nitrogen substituting for oxygen in amorphous InGaZnO₄, at an O site originally bonded to Ga at 1.88 Å, Zn at 2.06 Å, Ga at 2.15 Å, In at 2.18 Å by HSE06 (relaxed in HSE06) (remark: a learned potential made the glass; not checked against measurements, and a related check on crystals missed; the RPA puts such levels lower in energy; one site in one model; may include the glass's own relaxation; includes a lasting rearrangement of the glass) -> transition level (+/-) below Ec 1.04 eV